Calculated properties

| Formula | Symmetry | Functional | Modulus of rigidity [GPa] | Young's modulus of elasticity [GPa] |
|---|---|---|---|---|
| CsCu3TiSe4 | P21/m | r²SCAN+rVV10 | 12 | 32 |
| BaSiN2 | Cmce | r²SCAN+rVV10 | 42 | 111 |
| Ga2AlAsSe3 | Cm | r2SCAN | 28 | 69 |
| CaCoC | P21/c | r2SCAN | 45 | 119 |
| Ga4SnSb2Te | I-4 | r2SCAN | 30 | 75 |
| gadolinium sesquichloride (Gd2Cl3) | C2/m | r2SCAN | 17 | 43 |
| Sc3TaN4 | Pm-3m | r2SCAN | 191 | 457 |
| In3VO6 | R3 | r²SCAN+U | 57 | 154 |